{"formula": "CH₄ adsorbed on tetragonal MoSi₂(110) with mixed Mo/Si termination", "xc": "detailed balance with unit sticking on optB88-vdW//rev-vdW-DF2", "remark": "the same calculation in rev-vdW-DF2 missed its lab check on binding energies", "log10(k_des/s⁻¹) at 200 °C": 11.3, "log10(k_des/s⁻¹) at 300 °C": 11.6, "log10(k_des/s⁻¹) at 400 °C": 11.8}
{"formula": "TiO₂:In,Ta (α-PbO₂ type, 2 In_Ti + 2 Ta_Ti per 8 f.u.)", "case": "stress-free, lowest-energy arrangement identified", "xc": "LDA", "remark": "the same calculation in r2SCAN+rVV10 missed its lab check; these methods wrongly put other TiO2 phases below rutile; the α-PbO2-type cell's phonons weren't tested", "total energy referenced to the rutile polymorph [meV per formula unit]": -98.3}
{"formula": "low-density a-InGaZnO₄ containing one V_O, ρ = 5.24 g cm⁻³", "case": "E_F = E_CBM, μ = ½E(O₂)", "xc": "HSE06 (relaxed in HSE06)", "remark": "a learned potential made the glass; not checked against measurements", "formation energy spread (1σ) over sites at charge +2 [eV]": 0.65, "formation energy spread (1σ) over sites at charge 0 [eV]": 0.41}
{"formula": "reaction Rh(EtCp)(cod)* + H* → Rh(cod)* + EtCpH* on Rh(211)", "case": "EtCpH: 1-ethylcyclopentadiene, cod: 1,5-cyclooctadiene", "xc": "r2SCAN+rVV10//rev-vdW-DF2", "remark": "the same calculation in rev-vdW-DF2 missed its lab check; the barrier may be far too high, as the path may not begin at the reactant's lowest pose; only an estimate, as no saddle converged; the slab's lower magnetic state isn't used", "activation energy relative to the separately adsorbed reactants [eV]": 1.51}
{"formula": "amorphous Si3N4 with 4.3 NH2 and 4.3 NH per nm²", "case": "reaction [C2H3O2]* + Ru(C6H6)(chd) → [C2H3O2]Ru(C6H6)* + chd (Ru(C6H6)(chd) = (benzene)(1,3-cyclohexadiene)ruthenium) at a full inhibitor layer of acetic acid (bound by AcOH + NH2* → C2H3O2* + NH3; 4.3 per nm²), 1.16 nm² cell, gas at 10 Pa", "xc": "transition-state theory on r2SCAN+rVV10", "remark": "not checked against measurements; from a constrained structure, not a true saddle; its edge-sharing tetrahedra may be unusually reactive; one patch of a glass that a learned potential made; the slab has a lower form; the true top may be higher; with estimated vibrations", "activation energy of the reaction from the adsorbed state, from the local Arrhenius slope at 250 °C [eV]": 3.43, "log10 of the prefactor of the reaction from the adsorbed state in s⁻¹ at 250 °C": 13.3, "log k (base 10, k in s⁻¹) for the surface reaction from the adsorbed state at 250 °C": -19.8, "log10 of the probability of reaction per gas-surface collision at 250 °C": -31.0}
{"formula": "P42/nmc-phase ZrO₂ whose cation sites are 3.12% Sr and whose O sites are 1.56% vacant, the vacancies compensating the dopant", "case": "epitaxially strained to the (001) plane of the polar phase at 0% biaxial strain, in its own lowest-energy orientation, single Zr₃₁SrO₆₃ SQS", "xc": "r2SCAN+rVV10", "mean Born charge of strontium [e]": 2.63, "mean Born charge of zirconium [e]": 5.40, "mean Born charge of oxygen [e]": -2.70}
{"formula": "HfBr₃ + Br⁻ channel of DEA to gaseous HfBr₄", "xc": "r2SCAN-D4//ωB97X-D3(BJ)", "remark": "not checked against measurements", "thermochemical reaction threshold ΔE(0 K) [eV]": 1.24}
{"formula": "amorphous Ga-Zn oxide (Ga:Zn = 2:1)", "case": "Ga atom (neighbours O at 1.82, 1.84, 1.89 and 1.91 Å; nearest metal Ga at 3.24 Å; 2.31 Å from the defect) at interstitial H (charge +1; as a hydroxyl; nearest metals Ga at 2.2 Å, Ga at 2.3 Å, Ga at 2.6 Å, Ga at 2.8 Å and Ga at 3.4 Å)", "xc": "LAK ΔSCF on r2SCAN geometries", "remark": "not checked against measurements; a learned potential made the glass; without the cell's charged background, about 0.2 eV higher per unit of positive charge", "ΔE_B(Ga 2p) with respect to the pristine-film Ga average [eV]": 0.07}
{"formula": "ZnMe2 adsorbed on a free monolayer of MoS2", "case": "intact molecule, surface coverage 0.72 nm^-2", "xc": "r2SCAN+rVV10", "net QTAIM charge of the adsorbate [e]": 0.00, "change in vacuum level on adsorption [eV]": 0.02}
{"formula": "elementary step cyclo[C(CH₂)CHCHCHCH]* → cyclo[C(CH₂)CCHCHCH]* + H* on ScSi(010) (Sc/Si termination, lattice parameters c < a < b)", "xc": "r2SCAN+rVV10//rev-vdW-DF2", "remark": "the same calculation in rev-vdW-DF2 missed its lab check", "activation barrier relative to the adsorbed reactant [eV]": 1.67, "TS energy vs. gas-phase reactant [eV]": -1.68}
{"formula": "Si(110) surface with all other sites capped by H", "case": "band of the Si-H stretch of SiH bonded to Si (one mode per cell) at the reacting site after the step SiH2Cl* → SiH* + HCl(g) (at two bonded surface atoms (Si-SiH2Cl and Si-H)), cell area 1.3 nm²", "xc": "GGA-PBEsol", "remark": "the product may have lower forms", "band position (harmonic approximation) [1/cm]": 1936}
{"formula": "aqueous [Ru(SO₄)(H₂O)₅]⁺ ion", "case": "octahedral, doublet, ligand bound by 1 sulfuryl O; ligand, in any protonation state: sulfate", "xc": "B3LYP-D4/C-PCM with no outer waters", "O-H bond distance (most positive H) [angstrom]": 0.974, "zero-point vibrational energy (ZPVE) [kJ mol⁻¹]": 384.9, "ruthenium coordination number (CN)": 6}
{"formula": "single Sb atom on freestanding GaS monolayer with one S vacancy in the top S layer", "xc": "r2SCAN+rVV10", "remark": "this method missed its lab check; may not be converged", "adsorption energy at the most stable site, relative to the isolated atom (positive = bound) [eV]": 2.87, "transition-state energy for penetration relative to the free atom [eV]": 1.16, "adsorption energy at the most stable site relative to bulk Sb, negative if more stable than the bulk [eV]": -0.08, "ΔE_TS for passing through the sheet (ref. bulk Sb) [eV]": 3.95, "ΔE_min (ref. adatom on pristine sheet) [eV]": -2.70, "energy change from an adatom on the pristine sheet to the transition state for crossing the sheet [eV]": 1.34}
{"formula": "Cu2O(100) with 5.6 bridging OH per nm² (a model of copper's native oxide)", "case": "reaction C2H3O2* + H2 → AcOH + H* at a full inhibitor layer of acetic acid (bound by AcOH + OH* → C2H3O2* + H2O; 5.6 per nm²), 1.43 nm² cell, gas at 10 Pa", "xc": "transition-state theory on rev-vdW-DF2//r2SCAN+rVV10", "remark": "r2SCAN+rVV10 missed its lab check on layers' densities and losses; a lower path may exist; the reference surface relaxed to a lower form", "activation energy of the reaction from the adsorbed state, from the local Arrhenius slope at 250 °C [eV]": 0.82, "log k (base 10, k in s⁻¹) for the surface reaction from the adsorbed state at 250 °C": 2.4, "log10 k_r (reverse reaction, k_r in s⁻¹) at 250 °C": 12.3, "log10 of the probability of reaction per gas-surface collision at 250 °C": -11.1}
{"formula": "AsI₃ as a crystalline solid", "case": "molecular solid, space group: R3̄, formula units per primitive cell: 2", "xc": "rev-vdW-DF2", "remark": "the crystal's bond lengths may be wrong, to judge by measurements; the crystal's vibrations may need more k-points", "lowest zone-center optical phonon frequency [1/cm]": 40}
{"formula": "vacant O site near the boundary between non-crystalline HfO₂ and non-crystalline InGa₃Zn₂O₈", "case": "a-InGa₃Zn₂O₈ side, 1.7 Å from interface 2, local coordination 2 Ga + 1 In + 1 Zn", "xc": "HISS", "remark": "one site in one model; a metastable level in HSE06; the glass itself may hold the carrier; includes a wider rearrangement of the stack; not converged with the cell's size; the same calculation in HSE06 missed its lab check", "E(+1/0) − E_V, with E_V of amorphous InGa₃Zn₂O₈ [eV]": 2.96}